Relaxed structures from a DFT study of Sb on Ga's site at the coherent twin boundary on (111) in GaP (F-43m); a rotation twin

They can include metastable forms, forms that only their symmetry keeps from distorting, and reference structures, such as a clean host or a free molecule. Many lattices were held, and may come from another functional. Learned potentials proposed many of the starting structures, and made any amorphous part.

A periodic cell with the fault and a point defect at one site (143 Ga, 144 P and 1 Sb atoms), relaxed in r2SCAN:
288
Lattice="11.5961 -6.695 0 0 13.3901 0 0 0 37.8991" pbc="T T T"
P 5.797 -3.344 2.344
P 9.665 -3.345 2.344
P 0 0.002 2.347
P 3.866 0.002 2.347
P 7.731 0.002 2.347
P 1.933 3.349 2.347
P 5.798 3.349 2.348
P 9.662 3.35 2.344
P 0.001 6.696 2.345
P 3.866 6.697 2.347
P 7.73 6.696 2.344
P 1.933 10.046 2.344
Ga 7.732 -4.461 3.124
Ga 1.934 -1.114 3.133
Ga 5.798 -1.113 3.133
Ga 9.664 -1.114 3.132
Ga 0.001 2.234 3.133
Ga 3.866 2.234 3.135
Ga 7.731 2.234 3.133
Ga 1.933 5.581 3.133
Ga 5.798 5.581 3.133
Ga 9.663 5.581 3.131
Ga 0 8.929 3.124
Ga 3.865 8.929 3.131
P 7.732 -4.458 5.486
P 1.933 -1.113 5.499
P 5.798 -1.113 5.499
P 9.664 -1.113 5.496
P 0 2.235 5.499
P 3.866 2.235 5.5
P 7.731 2.235 5.499
P 11.595 2.235 5.486
P 1.933 5.582 5.498
P 5.799 5.582 5.498
P 9.664 5.583 5.496
P 3.866 8.929 5.496
Ga 9.659 -5.573 6.277
Ga 3.866 -2.23 6.283
Ga 7.732 -2.231 6.28
Ga 1.933 1.119 6.286
Ga 5.799 1.119 6.285
Ga 9.667 1.12 6.279
Ga -0.001 4.467 6.284
Ga 3.866 4.467 6.286
Ga 7.733 4.467 6.284
Ga 1.929 7.817 6.276
Ga 5.803 7.817 6.276
Ga 0 11.157 6.277
P 9.654 -5.572 8.64
P 3.866 -2.231 8.648
P 7.733 -2.234 8.643
P 11.594 -2.227 8.649
P 9.67 1.121 8.643
P 7.733 4.468 8.649
P 11.593 4.458 8.639
P 1.923 7.823 8.638
P 5.807 7.822 8.637
P 1.928 1.117 8.65
P 5.801 1.118 8.65
P 3.865 4.474 8.65
Ga 5.8 -3.341 9.444
Ga 9.664 -3.345 9.445
Ga 3.865 0.001 9.436
Ga 7.744 -0.003 9.424
Ga 9.663 3.349 9.445
Ga 1.93 3.353 9.436
Ga 5.801 3.353 9.436
Ga 0.002 6.699 9.444
Ga 3.865 6.724 9.412
Ga 7.728 6.699 9.444
Ga 11.578 6.689 9.417
Ga 1.931 10.049 9.444
P 5.801 -3.341 11.825
P 9.664 -3.346 11.826
P 3.864 -0.003 11.816
P 7.751 -0.008 11.796
P 9.662 3.347 11.825
P 1.93 3.352 11.816
P 5.801 3.354 11.816
P 0.002 6.698 11.826
P 3.864 6.737 11.777
P 7.726 6.699 11.825
P 11.566 6.683 11.785
P 1.929 10.05 11.824
Ga 1.901 1.099 12.545
Ga 3.866 4.51 12.535
Ga 9.658 -5.577 12.617
Ga 3.865 -2.233 12.617
Ga 7.733 -2.228 12.619
Ga 11.595 -2.229 12.618
Ga 5.817 1.106 12.559
Ga 9.664 1.117 12.619
Ga 7.733 4.467 12.617
Ga 11.592 4.466 12.618
Ga 1.931 7.819 12.616
Ga 5.796 7.818 12.617
P 1.735 0.989 14.878
P 5.957 1.019 14.904
P 3.873 4.731 14.86
P 7.75 -2.241 14.988
P 9.681 1.107 14.988
P 11.572 4.445 14.987
P 0.004 4.462 14.987
P 7.73 4.464 14.987
P 1.921 7.845 14.985
P 5.808 7.848 14.987
P 9.636 7.806 14.986
P 3.865 11.157 14.987
Ga 7.732 -4.454 15.785
Ga 11.548 -4.465 15.779
Ga 5.815 -1.16 15.787
Ga 9.668 -1.117 15.784
Ga 7.773 2.236 15.786
Ga 11.588 2.234 15.785
Sb 3.84 2.265 15.843
Ga 1.907 5.629 15.776
Ga 5.832 5.633 15.779
Ga 9.661 5.58 15.783
Ga 3.863 8.927 15.784
Ga 1.908 12.22 15.783
P 1.938 5.568 18.149
P 5.801 -1.124 18.157
P 9.668 -1.122 18.152
P 0.007 2.227 18.15
P 7.734 2.228 18.156
P 5.801 5.572 18.151
P 9.665 5.574 18.152
P 0.003 8.92 18.155
P 3.868 8.922 18.152
P 7.735 8.921 18.156
P 1.936 12.267 18.154
P 3.879 2.212 18.539
Ga 9.668 -3.354 18.946
Ga 7.735 -0.006 18.945
Ga 9.669 3.342 18.948
Ga 0.004 6.687 18.946
Ga 3.868 6.689 18.943
Ga 7.734 6.69 18.947
Ga 1.934 10.034 18.948
Ga 5.802 10.032 18.949
Ga 0.002 13.384 18.944
Ga 3.869 -0.064 19.026
Ga 1.902 3.36 19.017
Ga 5.845 3.366 19.023
P 9.663 -3.348 21.315
P 7.731 -0.004 21.312
P 11.594 -0.005 21.315
P 9.667 3.347 21.317
P 3.866 6.689 21.311
P 7.736 6.69 21.316
P 1.936 10.033 21.317
P 5.797 10.033 21.317
P 0.002 13.386 21.311
P 3.866 -0.044 21.374
P 1.906 3.359 21.367
P 5.83 3.362 21.372
Ga 9.666 -5.58 22.102
Ga 7.728 -2.237 22.101
Ga 11.577 -2.224 22.139
Ga 1.932 1.11 22.111
Ga 5.8 1.11 22.111
Ga 9.663 1.115 22.101
Ga 3.866 4.461 22.111
Ga 7.754 4.472 22.143
Ga 1.931 7.803 22.102
Ga 5.801 7.802 22.102
Ga 3.867 11.125 22.146
Ga 0.005 11.154 22.102
P 7.729 -2.235 24.469
P 11.584 -2.228 24.496
P 1.93 1.11 24.477
P 5.801 1.111 24.477
P 9.662 1.113 24.469
P 3.865 4.462 24.477
P 7.744 4.467 24.499
P 1.932 7.805 24.47
P 5.798 7.804 24.47
P 9.665 7.809 24.469
P 3.866 11.138 24.501
P 0.002 11.156 24.47
Ga 11.594 -4.466 25.264
Ga 5.798 -1.121 25.264
Ga 9.653 -1.114 25.27
Ga 3.865 2.228 25.259
Ga 7.733 2.228 25.264
Ga 1.931 5.576 25.264
Ga 5.799 5.576 25.264
Ga 9.674 5.582 25.272
Ga 0 8.923 25.256
Ga 3.865 8.909 25.273
Ga 7.731 8.923 25.256
Ga 1.933 12.268 25.264
P 11.595 -4.467 27.627
P 5.798 -1.12 27.627
P 9.657 -1.116 27.632
P 3.865 2.228 27.623
P 7.731 2.228 27.627
P 1.932 5.576 27.627
P 5.798 5.577 27.628
P 9.669 5.579 27.633
P -0.001 8.923 27.621
P 3.865 8.916 27.634
P 7.73 8.923 27.621
P 1.932 12.27 27.628
Ga 9.661 -3.351 28.417
Ga 0.003 -0.002 28.424
Ga 3.865 -0.004 28.416
Ga 7.727 -0.002 28.424
Ga 11.594 -0.003 28.417
Ga 1.932 3.344 28.416
Ga 5.798 3.344 28.416
Ga 9.664 3.344 28.417
Ga 3.865 6.687 28.424
Ga 7.731 6.692 28.417
Ga 1.931 10.037 28.417
Ga 5.798 10.037 28.417
P 9.663 -3.349 30.793
P 0.001 -0.001 30.798
P 3.865 -0.002 30.793
P 7.729 -0.001 30.798
P 1.933 3.346 30.793
P 5.798 3.346 30.793
P 9.664 3.346 30.793
P -0.001 6.694 30.793
P 3.865 6.691 30.798
P 7.731 6.694 30.793
P 1.932 10.04 30.793
P 5.798 10.04 30.794
Ga 5.797 -1.118 31.582
Ga 9.663 -1.117 31.581
Ga 0 2.231 31.582
Ga 3.865 2.23 31.581
Ga 7.731 2.231 31.582
Ga 1.932 5.577 31.582
Ga 5.799 5.577 31.582
Ga 9.663 5.578 31.581
Ga 0 8.925 31.582
Ga 3.865 8.925 31.581
Ga 7.731 8.925 31.582
Ga 1.934 12.272 31.582
P 7.73 -4.464 33.945
P 1.932 -1.117 33.945
P 5.797 -1.117 33.945
P 9.663 -1.117 33.944
P -0.001 2.231 33.945
P 3.865 2.231 33.944
P 7.73 2.231 33.945
P 1.932 5.578 33.945
P 5.798 5.578 33.945
P 9.663 5.578 33.945
P -0.001 8.926 33.945
P 3.865 8.926 33.944
Ga 9.663 -5.58 34.73
Ga 3.865 -2.232 34.73
Ga 7.731 -2.232 34.73
Ga 1.933 1.115 34.73
Ga 5.798 1.115 34.73
Ga 9.663 1.115 34.73
Ga 0 4.462 34.73
Ga 3.865 4.463 34.73
Ga 7.73 4.463 34.73
Ga 1.933 7.81 34.73
Ga 5.798 7.81 34.73
Ga -0.001 11.158 34.73
P 9.663 -5.579 37.095
P 3.865 -2.23 37.094
P 7.731 -2.231 37.094
P 1.933 1.117 37.095
P 5.798 1.116 37.095
P 9.663 1.116 37.094
P 0.001 4.464 37.094
P 3.865 4.464 37.095
P 7.73 4.464 37.094
P 1.933 7.812 37.094
P 5.797 7.812 37.094
P -0.001 11.159 37.094
Ga 5.798 -3.346 37.88
Ga 9.665 -3.346 37.879
Ga 0 0.001 37.882
Ga 3.866 0.001 37.881
Ga 7.731 0.001 37.881
Ga 1.933 3.348 37.881
Ga 5.798 3.348 37.882
Ga 9.663 3.349 37.879
Ga 0 6.695 37.88
Ga 3.865 6.696 37.881
Ga 7.73 6.695 37.879
Ga 1.933 10.044 37.879

A periodic cell with the fault and a point defect at one site (143 Ga, 144 P and 1 Sb atoms), relaxed in r2SCAN:
288
Lattice="11.5961 -6.695 0 0 13.3901 0 0 0 37.8991" pbc="T T T"
P 9.646 -3.361 2.341
P 3.853 -0.004 2.341
P 7.716 -0.008 2.347
P 11.582 -0.023 2.332
P 1.922 3.34 2.341
P 9.644 3.338 2.344
P 3.85 6.688 2.347
P 7.712 6.685 2.344
P 11.583 6.688 2.345
P 1.911 10.036 2.342
P 5.77 10.043 2.332
P 5.774 3.335 2.357
Ga 11.588 -4.468 3.128
Ga 5.781 -1.12 3.135
Ga 9.647 -1.131 3.128
Ga 7.712 2.224 3.139
Ga 11.577 2.206 3.109
Ga 1.919 5.569 3.135
Ga 5.781 5.569 3.139
Ga 9.648 5.572 3.127
Ga 3.843 8.922 3.128
Ga 7.697 8.925 3.109
Ga 1.924 12.272 3.128
Ga 3.84 2.218 3.156
P 1.93 -1.11 5.491
P 5.776 -1.12 5.503
P 9.644 -1.136 5.494
P 0.003 2.228 5.491
P 3.821 2.206 5.526
P 7.706 2.221 5.506
P 11.571 2.189 5.469
P 1.918 5.563 5.503
P 5.776 5.564 5.507
P 9.647 5.57 5.496
P 3.838 8.921 5.494
P 7.681 8.927 5.469
Ga 9.639 -5.555 6.189
Ga 0.008 11.126 6.189
Ga 7.707 -2.238 6.285
Ga 11.577 -2.242 6.294
Ga 5.767 1.111 6.301
Ga 9.634 1.092 6.281
Ga 3.846 4.44 6.301
Ga 7.712 4.453 6.293
Ga 1.915 7.795 6.285
Ga 5.762 7.798 6.282
Ga 3.847 11.148 6.294
Ga 1.893 1.094 6.387
P 9.479 -5.407 8.533
P 0.058 10.912 8.533
P 9.617 1.039 8.646
P 5.708 7.809 8.646
P 3.867 -2.216 8.662
P 7.687 -2.223 8.656
P 1.718 0.992 8.742
P 5.74 1.115 8.666
P 3.836 4.414 8.665
P 0.015 4.456 8.662
P 7.739 4.468 8.658
P 1.919 7.768 8.656
Ga 3.759 0.034 9.444
Ga 1.909 3.239 9.444
Ga 5.793 3.345 9.446
Ga 9.651 3.258 9.421
Ga 7.647 6.729 9.421
Ga 9.647 -3.25 9.465
Ga 7.662 -0.008 9.458
Ga 11.579 -0.017 9.458
Ga 3.824 6.64 9.458
Ga 2.009 9.979 9.466
Ga 5.775 10.037 9.459
Sb 10.81 6.241 9.795
P 5.815 -3.336 11.837
P 9.681 -3.333 11.841
P 3.902 0.011 11.834
P 7.753 0.014 11.837
P 1.961 3.372 11.834
P 5.821 3.36 11.829
P 9.703 3.365 11.811
P 0.019 6.702 11.837
P 3.89 6.706 11.837
P 7.766 6.719 11.81
P 1.956 10.049 11.842
P 0.106 0.061 12.088
Ga 3.886 -2.217 12.633
Ga 7.745 -2.216 12.63
Ga 5.827 1.129 12.628
Ga 9.689 1.135 12.624
Ga 0.023 4.472 12.633
Ga 3.892 4.48 12.628
Ga 7.761 4.48 12.598
Ga 1.954 7.814 12.63
Ga 5.828 7.822 12.624
Ga 9.669 -5.549 12.69
Ga 2.069 1.193 12.71
Ga 0.03 11.147 12.69
P 9.675 -5.556 15.04
P 3.89 -2.222 14.998
P 7.75 -2.219 14.998
P 5.823 1.131 14.998
P 9.686 1.126 14.994
P 0.022 4.477 14.998
P 3.893 4.475 14.998
P 7.758 4.477 14.975
P 1.954 7.819 14.998
P 5.819 7.823 14.994
P 0.028 11.155 15.04
P 1.983 1.143 15.061
Ga 7.737 -4.444 15.805
Ga 1.966 -1.105 15.802
Ga 5.82 -1.1 15.787
Ga 9.683 -1.104 15.786
Ga 7.757 2.248 15.779
Ga 0.027 2.253 15.802
Ga 3.912 2.257 15.824
Ga 1.959 5.588 15.786
Ga 5.826 5.591 15.779
Ga 9.68 5.587 15.793
Ga 0.022 8.921 15.805
Ga 3.886 8.935 15.786
P 7.755 2.245 18.149
P 5.823 5.591 18.149
P 7.746 -4.449 18.167
P 1.958 -1.105 18.165
P 5.82 -1.104 18.154
P 9.685 -1.104 18.153
P 0.022 2.246 18.165
P 3.9 2.25 18.182
P 1.955 5.589 18.154
P 9.684 5.59 18.158
P 0.022 8.931 18.166
P 3.887 8.937 18.153
Ga 5.814 -3.334 18.949
Ga 9.682 -3.334 18.947
Ga 0.021 0.011 18.945
Ga 7.752 0.013 18.94
Ga 9.685 3.357 18.945
Ga 0.022 6.701 18.949
Ga 3.888 6.705 18.94
Ga 7.75 6.706 18.945
Ga 1.955 10.051 18.947
Ga 3.891 0.012 18.95
Ga 1.957 3.361 18.95
Ga 5.831 3.365 18.955
P 5.811 -3.338 21.313
P 9.678 -3.337 21.312
P 0.015 0.008 21.311
P 3.883 0.009 21.315
P 7.747 0.01 21.307
P 1.949 3.357 21.315
P 5.82 3.359 21.317
P 9.679 3.356 21.31
P 0.016 6.7 21.313
P 3.882 6.703 21.307
P 7.747 6.704 21.311
P 1.949 10.05 21.312
Ga 9.678 -5.57 22.098
Ga 3.879 -2.223 22.102
Ga 7.744 -2.222 22.097
Ga 1.948 1.124 22.098
Ga 5.815 1.125 22.099
Ga 9.678 1.124 22.097
Ga 0.015 4.47 22.102
Ga 3.882 4.473 22.099
Ga 7.75 4.474 22.104
Ga 1.949 7.817 22.097
Ga 5.813 7.819 22.098
Ga 0.015 11.166 22.098
P 9.675 -5.572 24.463
P 3.876 -2.225 24.466
P 7.741 -2.224 24.463
P 1.944 1.122 24.464
P 5.81 1.123 24.464
P 9.675 1.122 24.463
P 0.011 4.47 24.466
P 3.878 4.471 24.464
P 7.744 4.471 24.467
P 1.944 7.816 24.463
P 5.809 7.818 24.463
P 0.011 11.165 24.463
Ga 7.741 -4.457 25.25
Ga 3.876 2.238 25.25
Ga 0.011 8.933 25.249
Ga 1.943 -1.11 25.251
Ga 5.808 -1.109 25.251
Ga 9.673 -1.11 25.251
Ga 0.01 2.238 25.251
Ga 7.742 2.238 25.252
Ga 1.944 5.585 25.251
Ga 5.809 5.586 25.252
Ga 9.675 5.586 25.252
Ga 3.875 8.932 25.251
P 7.739 -4.458 27.614
P 1.94 -1.111 27.615
P 5.806 -1.111 27.615
P 9.671 -1.111 27.615
P 0.008 2.237 27.615
P 3.873 2.237 27.614
P 7.739 2.237 27.615
P 1.941 5.584 27.615
P 5.806 5.585 27.615
P 9.672 5.584 27.616
P 0.008 8.932 27.614
P 3.873 8.931 27.615
Ga 5.805 -3.343 28.408
Ga 9.67 -3.343 28.407
Ga 0.007 0.005 28.408
Ga 3.872 0.005 28.407
Ga 7.738 0.005 28.408
Ga 1.94 3.352 28.407
Ga 5.805 3.352 28.408
Ga 9.671 3.352 28.407
Ga 0.007 6.7 28.407
Ga 3.873 6.7 28.408
Ga 7.738 6.7 28.408
Ga 1.94 10.047 28.407
P 5.8 -3.345 30.784
P 9.665 -3.345 30.784
P 0.001 0.002 30.784
P 3.867 0.003 30.784
P 7.733 0.003 30.784
P 1.935 3.35 30.784
P 5.8 3.35 30.785
P 9.666 3.35 30.784
P 0.002 6.697 30.784
P 3.868 6.697 30.784
P 7.733 6.698 30.785
P 1.935 10.045 30.784
Ga 7.733 -4.461 31.574
Ga 1.934 -1.113 31.572
Ga 5.8 -1.113 31.573
Ga 9.665 -1.113 31.573
Ga 0.002 2.234 31.572
Ga 3.867 2.234 31.574
Ga 7.733 2.234 31.573
Ga 1.935 5.581 31.574
Ga 5.8 5.582 31.574
Ga 9.665 5.581 31.574
Ga 0.002 8.929 31.574
Ga 3.867 8.929 31.573
P 11.591 -4.466 33.936
P 5.793 -1.116 33.937
P 9.659 -1.116 33.936
P 3.861 2.231 33.938
P 7.726 2.231 33.937
P 11.592 2.23 33.938
P 1.929 5.578 33.937
P 5.793 5.578 33.937
P 9.657 5.577 33.938
P 3.861 8.926 33.937
P 7.726 8.926 33.938
P 1.926 12.274 33.936
Ga 7.726 -2.232 34.724
Ga 11.591 -2.235 34.721
Ga 1.927 1.115 34.724
Ga 5.793 1.115 34.725
Ga 9.658 1.115 34.725
Ga 3.861 4.463 34.726
Ga 7.724 4.461 34.726
Ga 11.59 4.462 34.725
Ga 1.929 7.81 34.724
Ga 5.793 7.809 34.725
Ga 9.658 7.809 34.725
Ga 3.858 11.159 34.721
P 7.72 -2.235 37.089
P 11.586 -2.241 37.085
P 1.921 1.112 37.09
P 5.788 1.112 37.091
P 9.652 1.111 37.09
P 3.856 4.46 37.091
P 7.715 4.456 37.092
P 11.584 4.458 37.09
P 1.922 7.806 37.09
P 5.787 7.807 37.09
P 9.652 7.805 37.09
P 3.851 11.157 37.085
Ga 9.652 -3.354 37.876
Ga 3.855 -0.002 37.876
Ga 7.719 -0.004 37.88
Ga 11.585 -0.011 37.869
Ga 1.924 3.343 37.876
Ga 5.783 3.341 37.887
Ga 9.649 3.343 37.877
Ga 3.855 6.691 37.88
Ga 7.719 6.688 37.877
Ga 11.585 6.69 37.878
Ga 1.92 10.038 37.876
Ga 5.782 10.042 37.869

A periodic cell with the fault and a point defect at one site (143 Ga, 144 P and 1 Sb atoms), relaxed in r2SCAN:
288
Lattice="11.5961 -6.695 0 0 13.3901 0 0 0 37.8991" pbc="T T T"
P 11.593 -6.694 2.346
P 9.658 -3.348 2.338
P 3.863 0.003 2.338
P 7.728 0.001 2.346
P 11.593 -0.016 2.328
P 1.931 3.348 2.338
P 9.661 3.347 2.339
P 5.808 3.355 2.33
P 3.862 6.695 2.346
P 7.727 6.697 2.338
P 1.928 10.041 2.338
P 5.779 10.052 2.326
Ga 11.593 -4.46 3.128
Ga 1.932 -1.117 3.127
Ga 5.792 -1.112 3.131
Ga 9.659 -1.119 3.131
Ga 3.877 2.241 3.107
Ga 7.731 2.233 3.132
Ga 11.592 2.213 3.105
Ga 1.93 5.576 3.131
Ga 5.798 5.582 3.132
Ga 9.658 5.579 3.128
Ga 3.858 8.929 3.131
Ga 7.708 8.938 3.101
P 11.592 -4.459 5.497
P 1.933 -1.117 5.497
P 5.791 -1.111 5.499
P 9.659 -1.119 5.501
P 3.885 2.247 5.466
P 7.731 2.234 5.501
P 11.592 2.203 5.463
P 1.93 5.577 5.5
P 5.798 5.583 5.501
P 9.658 5.579 5.498
P 3.857 8.929 5.5
P 7.697 8.945 5.457
Ga 9.623 -5.556 6.222
Ga 1.957 1.133 6.232
Ga 11.594 4.429 6.229
Ga 3.864 -2.232 6.296
Ga 7.723 -2.228 6.288
Ga 11.593 -2.229 6.296
Ga 5.798 1.119 6.289
Ga 9.66 1.112 6.289
Ga 3.865 4.467 6.289
Ga 7.727 4.464 6.296
Ga 1.929 7.808 6.288
Ga 5.79 7.814 6.288
P 9.434 -5.443 8.554
P 2.125 1.224 8.575
P 0.005 10.921 8.567
P 3.862 -2.23 8.665
P 7.7 -2.204 8.657
P 11.594 -2.235 8.666
P 5.823 1.129 8.657
P 9.654 1.085 8.658
P 3.886 4.482 8.658
P 7.734 4.467 8.666
P 1.935 7.778 8.657
P 5.758 7.821 8.657
Ga 5.794 -3.346 9.461
Ga 9.625 -3.29 9.462
Ga 3.922 0.001 9.466
Ga 7.725 0.005 9.462
Ga 11.593 -0.003 9.462
Ga 9.638 3.297 9.463
Ga 1.961 3.394 9.465
Ga 5.8 3.351 9.462
Ga 3.858 6.692 9.462
Ga 7.665 6.701 9.461
Sb 11.574 6.699 9.503
Ga 1.962 9.988 9.465
P 5.798 -3.349 11.842
P 9.66 -3.349 11.842
P 3.871 0.003 11.845
P 7.732 -0.001 11.844
P 1.938 3.347 11.845
P 5.799 3.347 11.842
P 9.667 3.343 11.843
P 0.001 6.693 11.842
P 3.867 6.693 11.844
P 7.731 6.698 11.841
P 1.933 10.036 11.844
P 0.01 -0.003 12.202
Ga 3.866 -2.233 12.635
Ga 7.729 -2.231 12.639
Ga 5.804 1.117 12.641
Ga 9.664 1.111 12.639
Ga 0 4.462 12.634
Ga 3.869 4.464 12.64
Ga 7.732 4.463 12.633
Ga 1.935 7.805 12.64
Ga 5.797 7.811 12.639
Ga 9.628 -5.559 12.699
Ga 1.98 1.14 12.706
Ga 0.003 11.107 12.703
P 3.867 -2.233 15.001
P 7.728 -2.233 15.006
P 5.804 1.119 15.008
P 9.668 1.109 15.006
P 0.002 4.46 15
P 3.873 4.462 15.007
P 7.735 4.463 15
P 1.933 7.804 15.007
P 5.797 7.813 15.006
P 9.64 -5.566 15.05
P 1.965 1.131 15.056
P 0.003 11.124 15.054
Ga 7.713 -4.454 15.825
Ga 1.937 -1.119 15.799
Ga 5.799 -1.114 15.792
Ga 9.663 -1.122 15.791
Ga 0.003 2.231 15.799
Ga 3.89 2.242 15.829
Ga 7.739 2.23 15.792
Ga 1.937 5.572 15.792
Ga 5.803 5.581 15.791
Ga 9.664 5.576 15.798
Ga 0.003 8.9 15.828
Ga 3.863 8.924 15.792
P 5.799 -1.118 18.159
P 9.666 -1.122 18.159
P 0.003 2.23 18.165
P 3.881 2.235 18.186
P 7.737 2.229 18.159
P 1.936 5.574 18.159
P 5.803 5.577 18.159
P 9.665 5.575 18.164
P 0.003 8.91 18.185
P 3.866 8.924 18.159
P 7.723 8.93 18.183
P 1.938 12.27 18.165
Ga 7.734 -0.004 18.945
Ga 3.869 6.691 18.946
Ga 0.003 13.386 18.948
Ga 9.665 -3.35 18.952
Ga 3.87 -0.003 18.953
Ga 1.937 3.345 18.953
Ga 5.812 3.35 18.96
Ga 9.667 3.343 18.953
Ga 0.003 6.68 18.96
Ga 7.732 6.692 18.952
Ga 1.936 10.037 18.953
Ga 5.791 10.044 18.959
P 9.666 -3.35 21.317
P 3.868 -0.003 21.318
P 7.733 -0.003 21.311
P 1.935 3.345 21.318
P 5.805 3.348 21.322
P 9.666 3.345 21.317
P 0.003 6.686 21.322
P 3.868 6.692 21.312
P 7.733 6.692 21.317
P 1.936 10.039 21.318
P 5.796 10.042 21.322
P 0.002 13.387 21.314
Ga 7.732 -2.233 22.101
Ga 1.935 1.113 22.101
Ga 5.802 1.113 22.101
Ga 9.665 1.112 22.101
Ga 0.002 4.457 22.108
Ga 3.868 4.461 22.102
Ga 7.736 4.462 22.108
Ga 1.935 7.807 22.102
Ga 5.799 7.808 22.101
Ga 9.665 7.808 22.101
Ga 0.002 11.156 22.101
Ga 3.865 11.157 22.108
P 7.732 -2.234 24.466
P 1.934 1.113 24.466
P 5.801 1.113 24.466
P 9.665 1.112 24.466
P 0.002 4.459 24.471
P 3.868 4.461 24.466
P 7.734 4.461 24.471
P 1.935 7.807 24.466
P 5.799 7.808 24.466
P 9.666 7.808 24.466
P 0.002 11.156 24.466
P 3.866 11.156 24.471
Ga 5.8 -1.118 25.253
Ga 9.665 -1.119 25.253
Ga 0.002 2.228 25.254
Ga 3.867 2.228 25.251
Ga 7.733 2.228 25.253
Ga 1.935 5.576 25.253
Ga 5.8 5.577 25.253
Ga 9.666 5.576 25.254
Ga 0.002 8.924 25.252
Ga 3.867 8.923 25.253
Ga 7.733 8.923 25.252
Ga 1.934 12.271 25.254
P 5.799 -1.119 27.617
P 9.665 -1.119 27.617
P 0.001 2.228 27.617
P 3.867 2.228 27.615
P 7.732 2.228 27.617
P 1.934 5.576 27.617
P 5.799 5.576 27.617
P 9.665 5.576 27.617
P 0.001 8.924 27.615
P 3.867 8.923 27.617
P 7.732 8.924 27.615
P 1.934 12.271 27.617
Ga 9.664 -3.351 28.408
Ga 3.866 -0.003 28.408
Ga 7.732 -0.003 28.408
Ga 1.934 3.344 28.408
Ga 5.799 3.344 28.408
Ga 9.665 3.344 28.408
Ga 0.001 6.692 28.408
Ga 3.866 6.692 28.408
Ga 7.732 6.692 28.407
Ga 1.934 10.039 28.407
Ga 5.799 10.039 28.408
Ga 0.001 13.387 28.408
P 9.664 -3.35 30.784
P 3.866 -0.002 30.784
P 7.731 -0.002 30.784
P 1.933 3.345 30.784
P 5.798 3.345 30.784
P 9.664 3.345 30.784
P 0 6.693 30.785
P 3.866 6.693 30.784
P 7.731 6.693 30.784
P 1.933 10.04 30.784
P 5.799 10.04 30.784
P 0 13.388 30.783
Ga 5.799 -1.117 31.572
Ga 9.664 -1.118 31.572
Ga 0 2.229 31.571
Ga 3.866 2.23 31.573
Ga 7.731 2.229 31.572
Ga 1.933 5.577 31.572
Ga 5.798 5.578 31.572
Ga 9.664 5.578 31.571
Ga 0.001 8.925 31.573
Ga 3.866 8.924 31.572
Ga 7.731 8.925 31.573
Ga 1.933 12.273 31.571
P 5.797 -1.117 33.935
P 9.662 -1.117 33.935
P -0.001 2.229 33.934
P 3.865 2.231 33.937
P 7.73 2.23 33.935
P 1.932 5.578 33.935
P 5.797 5.578 33.935
P 9.664 5.579 33.934
P -0.001 8.925 33.937
P 3.864 8.925 33.935
P 7.73 8.926 33.937
P 1.93 12.274 33.933
Ga 7.73 -2.232 34.722
Ga 1.932 1.115 34.722
Ga 5.798 1.114 34.722
Ga 9.662 1.115 34.722
Ga -0.001 4.46 34.717
Ga 3.864 4.463 34.722
Ga 7.731 4.463 34.717
Ga 1.933 7.81 34.722
Ga 5.797 7.809 34.722
Ga 9.663 7.81 34.723
Ga -0.001 11.157 34.722
Ga 3.862 11.159 34.716
P 7.728 -2.231 37.088
P 11.594 -2.237 37.08
P 1.93 1.116 37.088
P 5.797 1.116 37.088
P 9.661 1.115 37.088
P 3.864 4.464 37.088
P 7.732 4.465 37.08
P 11.594 4.464 37.088
P 1.931 7.809 37.088
P 5.795 7.811 37.087
P 9.662 7.81 37.088
P 3.859 11.161 37.079
Ga 11.594 -6.695 37.878
Ga 5.789 -3.343 37.863
Ga 9.662 -3.347 37.872
Ga 3.864 0 37.872
Ga 7.729 0 37.878
Ga 11.594 -0.007 37.865
Ga 1.93 3.348 37.872
Ga 9.661 3.347 37.873
Ga 5.802 3.351 37.866
Ga 3.864 6.695 37.878
Ga 7.729 6.694 37.872
Ga 1.931 10.042 37.872
